DFT results

Task: estimate the PBEsol on HSE06 geometries result for Si on Hf's site in HfZrO4 (Pc) (polar orthorhombic phase, Hf and Zr in alternate (001) planes, charge +1, spin 1/2, about C1 symmetry, nucleus: Si with 4 O at 1.62 to 1.70 Å and 1 Zr at 2.94 Å, part of the defect, 3.3 Å from the atom with the most spin) (remark: the isotropic part lacks core polarization).
Answer: isotropic ²⁹Si hyperfine parameter A_iso 0.68 MHz and ²⁹Si anisotropic hyperfine parameter b (with A∥ = a + 2b) -0.31 MHz

Q: What does transition-state theory on r2SCAN+rVV10 give for the reaction Si-H* + SiH3(NSi2H6) → Si-NSi2H6* + SiH4 on Si(100)-(2×1) with two H per dimer, one on each dimer atom (in-plane cell area 1.18 nm², pressure of the gas 10 Pa) (remark: this method missed its lab check on sticking probabilities; the saddle covers only part of the step; with estimated vibrations)?
A: The log10 of the net rate per site in s⁻¹ at 150 °C, for this reaction in the absence of competing ones is -17.7, the log10 of the net rate per site in s⁻¹ at 250 °C, for this reaction in the absence of competing ones is -14.7, the log10 of the net rate per site in s⁻¹ at 350 °C, for this reaction in the absence of competing ones is -12.6 and the log10 of the net rate per site in s⁻¹ at 450 °C, for this reaction in the absence of competing ones is -11.1.

Q: What does RPBE//rev-vdW-DF2 give for the elementary step *BN → *B + *N on the Si-terminated tetragonal WSi2(112) surface (remark: the surface itself rearranges)?
A: The forward activation barrier from the adsorbed reactant is 1.35 eV.

Q: What does ωB97M-V//ωB97X-D3(BJ) give for the gas-phase dissociative electron attachment e⁻ + APTES → Si(OEt)3 + NH2CH2CH2CH2⁻ (parent molecule: (3-aminopropyl)triethoxysilane) (remark: not checked against measurements)?
A: The E_th (thermochemical, 0 K) is 3.94 eV.

Q: What does harmonic transition-state theory on rev-vdW-DF2 give for the reaction Ru(C6H6)* → Ru* + C6H6* on Al-terminated RuAl(100) (remark: this method missed its lab check on barriers; only an estimate, as no saddle converged)?
A: The log10 of the forward rate constant in s⁻¹ at 200 °C is -9.1, the log10 of the forward rate constant in s⁻¹ at 300 °C is -5.3, the log10 of the forward rate constant in s⁻¹ at 400 °C is -2.5 and the log10 of the backward rate constant in site⁻¹ s⁻¹ at 300 °C and unit coverages is 5.5.

Q: What does HSE06 ΔSCF on r2SCAN geometries give for the Cu_Zn-Si_Zn complex in zinc oxide (ZnO) (charge +1, atom: Si with 4 O at 1.63 to 1.67 Å, part of the defect) (remark: such values missed their lab check; the frozen core may make Si's shifts 10 to 20% too large)?
A: The Si 2p XPS chemical shift vs. Si on the Zn site (q = +2) is -0.60 eV.

Task: estimate the r2SCAN+rVV10 result for antipolar orthorhombic (Pbca) HfO2 with Mg on 3.12% of the cation sites and compensating vacancies on 1.56% of the O sites (clamped to the polar phase's (001) plane at +1% biaxial strain, in its own lowest orientation, one quasi-random Hf31MgO63 cell).
Answer: volume per cation site 33.14 Å^3 and mean biaxial stress (tension positive) 3.0 GPa

Q: What does r2SCAN ΔSCF on r2SCAN+rVV10 geometries give for an N atom (bonded to 3 H, and to Hf of the surface; donating an H bond to O) of intact adsorbed NH3 on monoclinic HfO2(-111) hydroxylated to 2.3 bridged and 2.3 terminal OH groups/nm² (adsorbate coverage of 0.76 per nm²) (remark: not checked against measurements)?
A: The nitrogen 1s core-electron binding energy shift (ΔCEBE) from N bonded to 3 H in gaseous NH3 is -0.45 eV, the N 1s binding-energy shift excluding final-state relaxation, relative to N coordinated to 3 H in gaseous NH3 is 1.49 eV and the final-state effect on the N 1s core-electron binding energy shift from N bonded to 3 H in gaseous NH3 is -1.94 eV.

Q: What does B3LYP-D4/C-PCM with no outer waters give for aqueous-phase [WO(O2)2(H2O)2] (distorted pentagonal bipyramidal, singlet, ligand bound by 4 O; ligand, in any protonation state: peroxide)?
A: The length of the shortest bond between W and the ligand's O is 1.935 Å, the longest bond length from W to the ligand's O is 1.965 Å, the tungsten–oxo bond distance is 1.712 Å, the shortest W–O_w bond distance is 2.154 Å and the max. tungsten–water bond length r(W–O_w) is 2.333 Å.

Q: What does PBEsol ΔSCF on HSE06 geometries give for an As atom (bonded to 4 Ga at 2.45 to 2.46 Å; 7.0 Å into the GaAs from the interface) in a stack of HfO2 on GaAs(110) (remark: atoms' shifts narrowly missed their lab check; one small model of the interface)?
A: The ΔE_B(As 3d) referenced to the average line position inside the GaAs is 0.02 eV, the initial-state (IS) term of the As 3d core-level shift (CLS) with the mean line inside the GaAs set to zero is 0.02 eV and the total minus initial-state As 3d core-level shift (both relative to the mean line inside the GaAs) is 0.00 eV.

Task: estimate the r2SCAN+rVV10 result for antipolar orthorhombic (Pbca) Hf0.5Zr0.5O2 with Ni on 6.25% of the cation sites and compensating vacancies on 3.12% of the O sites (stress-free, one quasi-random Hf15Zr15Ni2O62 cell).
Answer: mean q_B(Ni) 1.29 e, mean q_B(Hf) 2.72 e, mean q_B(Zr) 2.69 e and mean q_B(O) -1.35 e

Q: What does r2SCAN+rVV10 + harmonic transition-state theory on rescaled r2SCAN geometries and vibrations give for migration of the O interstitial in Os (P6_3/mmc) (fastest diffusion direction [001], 1 bar O2, dilute limit assumed, compound formation neglected) (remark: the same calculation in r2SCAN missed its lab check on diffusivities; reaching this path from the most stable site may cost more)?
A: The common logarithm of the permeability coefficient in atoms per metre per second at 100 °C is -37.8, the common logarithm of the permeability coefficient in atoms per metre per second at 400 °C is -13.2 and the common logarithm of the permeability coefficient in atoms per metre per second at 800 °C is -1.7.

Task: estimate the transition-state theory on rev-vdW-DF2//r2SCAN+rVV10 result for the reaction N-Si(SiCl3)Cl2* + H → N-Si(SiCl3)Cl* + HCl (ligand's removal by a hydrogen atom; following N-H* + Si2Cl6 → N-Si(SiCl3)Cl2* + HCl; the grafted Si is bonded to one NH of the surface; SiCl3 = trichlorosilyl) on β-Si3N4(0001) with 6.0 NH2 and 6.0 NH per nm² (1.50 nm² cell) (remark: not checked against measurements).
Answer: log10(rate/s⁻¹) per free site from the gas at 1 Torr, 100 °C 1.9, log10(rate/s⁻¹) per free site from the gas at 1 Torr, 200 °C 2.6, log10(rate/s⁻¹) per free site from the gas at 1 Torr, 300 °C 3.1 and log10(rate/s⁻¹) per free site from the gas at 1 Torr, 400 °C 3.4

Q: What does r2SCAN on HSE06 geometries give for Ag_Ga in indium gallium zinc oxide (InGaZnO4) (P2/m) (row-ordered Ga/Zn, charge state -1, S = 1/2, approximate Cs symmetry)?
A: The combined contribution of all silver atoms to the net spin magnetisation is 0.45 electrons, the combined contribution of all gallium atoms to the net spin magnetisation is 0.00 electrons, the combined contribution of all indium atoms to the net spin magnetisation is 0.00 electrons, the combined contribution of all oxygen atoms to the net spin magnetisation is 0.55 electrons and the combined contribution of all zinc atoms to the net spin magnetisation is 0.00 electrons.

Q: What does rev-vdW-DF2//r2SCAN+rVV10 give for an inhibitor layer of pinacolborane (bound by HBpin → BC6H12O2* + ½ H2) on clean (0001) surface of ruthenium (1.57 nm² periodic slab model) (remark: r2SCAN+rVV10 missed its lab check on layers' densities and losses)?
A: The ΔE_rxn per added molecule, 0 → 0.6 nm⁻² is -1.42 eV, the ΔE_rxn per added molecule, 0.6 → 1.3 nm⁻² is -1.29 eV, the ΔE_rxn per added molecule, 1.3 → 1.9 nm⁻² is -1.22 eV, the ΔE_rxn per added molecule, 1.9 → 2.5 nm⁻² is -0.51 eV and the ΔE_rxn per added molecule, 2.5 → 3.2 nm⁻² is 2.61 eV.

Q: What does r2SCAN on r2SCAN+rVV10 geometries give for the reaction P-O + H2 → P-H + H-O of one molecule with one P-O bond in Si28B6P4O75 glass (a borophosphosilicate with Si, B and P in the atomic proportions 14:3:2) (attack on P in one PO4 unit, breaking a representative 1.56 Å bond to the O that bridges 1 P and 1 Si at 143°) (remark: the same calculation in r2SCAN+rVV10 missed its lab check on reaction energies; the glass is a bond-switching model)?
A: The ΔE_r with respect to the isolated gas molecule and the empty glass host (exothermic if < 0) is 0.61 eV.